Computed values

Compound & Space group & Method & Cell volume per atom [Å³/atom] \\
\hline
O$_{5}$SnV$_{2}$ & C2/c, No. 15 & r2SCAN+U & 10.8 \\
La$_{2}$MnO$_{6}$Sr & Pnma, No. 62 & r2SCAN+U & 13.9 \\
B$_{4}$Er$_{4}$Mn$_{3}$Ni$_{13}$ & Amm2, No. 38 & r2SCAN & 12.4 \\
NY$_{3}$ & P3m1, No. 156 & r2SCAN & 23.8 \\